1. CsGeKSe3 [C2/m, no. 12]: r2SCAN+rVV10 distance to the next valence band 0.01 eV
2. tetragonal LaOF [P4/nmm]: r2SCAN distance to the next valence band 0.45 eV